Calculated properties

[one-shot HSE06 on r2SCAN+rVV10 orbitals and geometries] unsupported ultrathin film of rutile-phase SnO₂ (P42/mnm) consisting of 6 cation planes parallel to (110), Zn-doped on Sn sites in a 2×1 cell, 1 Zn and 1 O vacancy per 43 Å² cell, bare, dopants in the middle layers (remark: not checked against measurements): solution energy (taking up wurtzite ZnO and giving off rutile SnO2) = 2.236 eV per Zn